Simulation summary

We ran transition-state theory on RPBE with PBEsol's prefactor on a single Bi atom adsorbed on Ru(101̄0) (remark: the same calculation in r2SCAN+rVV10 missed its lab check on barriers; the program warned about an electronic state; the slab's magnetism may be an artefact) and found that its jump rate per path along the easiest diffusion direction at 25 °C is 9.4e+07 s⁻¹, its jump rate per path along the easiest diffusion direction at 100 °C is 7.8e+08 s⁻¹, its jump rate per path along the easiest diffusion direction at 250 °C is 8.6e+09 s⁻¹ and its jump rate per path along the easiest diffusion direction at 400 °C is 3.3e+10 s⁻¹.